According to r²SCAN+rVV10, wurtzite-structure GaN containing 8.33 at.% calcium and 8.33 at.% silicon relative to total cations ((0001) film at +2% biaxial strain, one quasi-random Ga40Ca4Si4N48 cell) has a mean in-plane Born effective charge of N (plane normal to c) of -2.68 e and a mean BEC of N along c of -2.78 e. At the LAK + Boltzmann transport with a constant relaxation time level, metallic rhodium [No. 225] (r2SCAN structure) (remark: the same calculation in r2SCAN missed its lab check on Hall coefficients for a constant mean free path) shows an ordinary RH at 295 K (low-field limit, negative if electron-like) of 0.494 ×10⁻¹⁰ m³/C.